First-principles data

Crystal, Symmetry, Case, Theory, Theoretical energy gap between occupied and unoccupied states [eV]
monoclinic HgO, "C2/c, monoclinic", "neutral vacant mercury site, 36 atoms/cell", LDA, 0.594